Simulation summary

Calculations on orthorhombic Fe6VSi5 in Immm with DFT-r2SCAN yield a free-carrier plasma frequency of 1.29 eV, a square root of the mean-square Fermi velocity of 2.37 ×10⁵ m/s, a resistivity–mean free path product (ρλ) of 75.9 ×10⁻¹⁶ Ω m², a plasma frequency along the direction where it is lowest of 0.47 eV, a maximum plasma frequency of 1.57 eV and a ρ_0λ along the best axis of 53.5 ×10⁻¹⁶ Ω m².